DFT results

Ta2AlCo5 (C222), +1.2% [100] uniaxial strain by OFR2 → electronic density of states near the Fermi level (within about 0.2 eV) 0.821 states/eV per atom, spin polarisation of the electronic states near the Fermi level -36.74 %, maximum local spin moment 1.187 μB
ZrTiP2O (C2/m) by PBEsol → softest optical mode frequency at q = 0 (negative if unstable) 99.55 1/cm
Mg2Si2GeO8 (C2) by HSE06 → calculated smallest direct gap 6.641 eV
BaLi4As2 (R-3m) by r2SCAN → softest optical mode frequency at q = 0 (negative if unstable) 77.91 1/cm
Co2GaGe2 (P-3m1) by HSEsol → volume 12.9 Å^3/atom
K2AgSb (Cmcm) by r2SCAN → calculated energy gap 1.43 eV
YCd2SbO6 (R3), on the lattice of YCd2AsO6 by HSE06 → calculated energy gap 4.01 eV
CsRb2BiF6 (R3), +0.5% biaxial strain in the (0001) plane by PBEsol → energy relative to the unstrained structure 0.162 meV atom⁻¹, average of the two in-plane principal stresses (tension taken as positive) 0.220 GPa